{"compound": "Cu2O", "space_group": "Fm-3m", "method": "PBE+D4", "mean density of states in a window of roughly ±0.2 eV centred on EF [states/eV per atom]": 1.024, "Fermi velocity averaged over the Fermi surface [10⁵ m/s]": 1.223}
{"compound": "NbMoSe4", "space_group": "Cm", "method": "DFT (LDA)", "mean density of states in a window of roughly ±0.2 eV centred on EF [states/eV per atom]": 0.600}
{"compound": "TaTiO4", "space_group": "Cmmm", "system": "+0.75% biaxial strain in the (100) plane", "method": "DFT-PBE", "mean density of states in a window of roughly ±0.2 eV centred on EF [states/eV per atom]": 0.531, "spin polarization near the Fermi level [%]": 61.49, "maximum atom-resolved spin moment [μB]": 0.530, "strain energy Es [meV atom⁻¹]": 1.696, "mean biaxial stress (tension positive) [GPa]": 3.414}
{"compound": "ZrVS4", "space_group": "P-6m2", "system": "+1% biaxial strain in the (0001) plane, other dimensions held", "method": "DFT (LDA)", "mean density of states in a window of roughly ±0.2 eV centred on EF [states/eV per atom]": 0.481, "spin polarization near the Fermi level [%]": -45.40, "maximum atom-resolved spin moment [μB]": 0.513}
{"compound": "TaTe2", "system": "atomically thin sheet", "method": "DFT (LDA)", "mean density of states in a window of roughly ±0.2 eV centred on EF [states/eV per atom]": 1.049, "mean 2D Young's modulus [N/m]": 63.20}
{"compound": "Zn2PdAl", "space_group": "F-43m", "method": "revPBE", "mean density of states in a window of roughly ±0.2 eV centred on EF [states/eV per atom]": 0.209, "Fermi velocity averaged over the Fermi surface [10⁵ m/s]": 12.62}
{"compound": "PtCoOSe", "space_group": "R3m", "system": "+1.6% biaxial strain in the (0001) plane, other dimensions held", "method": "DFT-PBEsol", "remark": "doubtful", "mean density of states in a window of roughly ±0.2 eV centred on EF [states/eV per atom]": 0.420}
{"compound": "WReO6", "space_group": "P4/mmm", "system": "-1.2% biaxial strain in the (001) plane", "method": "DFT-r2SCAN", "mean density of states in a window of roughly ±0.2 eV centred on EF [states/eV per atom]": 0.163}
{"compound": "LaAl2N3", "space_group": "P-3m1", "method": "DFT-PBEsol", "mean density of states in a window of roughly ±0.2 eV centred on EF [states/eV per atom]": 0.253, "arithmetic mean of the Voigt and Reuss shear moduli [GPa]": 72.27, "Young's modulus (Voigt–Reuss–Hill average) [GPa]": 190.0, "elastic modulus C11 [GPa]": 239.9, "elastic modulus C12 [GPa]": 110.8, "elastic modulus C13 [GPa]": 108.8}
{"compound": "L21 Ru2FeSn", "method": "DFT-PBEsol", "mean density of states in a window of roughly ±0.2 eV centred on EF [states/eV per atom]": 0.654, "Fermi velocity averaged over the Fermi surface [10⁵ m/s]": 3.414, "spin polarization near the Fermi level [%]": 56.64, "arithmetic mean of the Voigt and Reuss shear moduli [GPa]": 95.52, "Young's modulus (Voigt–Reuss–Hill average) [GPa]": 251.0, "elastic modulus C11 [GPa]": 319.4}
{"compound": "Co5AgCu2", "space_group": "Pm", "method": "DFT-PBE", "mean density of states in a window of roughly ±0.2 eV centred on EF [states/eV per atom]": 1.020, "spin polarization near the Fermi level [%]": -71.60, "maximum atom-resolved spin moment [μB]": 1.715}
{"compound": "hexagonal MnTe", "system": "-2% biaxial strain in the (0001) plane", "method": "PBE+rVV10L", "remark": "doubtful", "mean density of states in a window of roughly ±0.2 eV centred on EF [states/eV per atom]": 0.183}